Calculated properties

[r2SCAN meta-GGA] BN [F-43m], interstitial Mg, in the lowest form on its migration path (remark: not checked against measurements): Ω_rel for q = +2 with EF at the valence-band maximum = 14.1 Å^3, Ω_rel for q = +2 with EF at the conduction-band minimum = 15.1 Å^3